DFT results

r2SCAN+rVV10 with HSE06 band edges run on I-42d CuInTe2(110) on F-43m AlSb(110) (remark: this method missed its lab check) finished: conduction offset (film less substrate) = -0.69 eV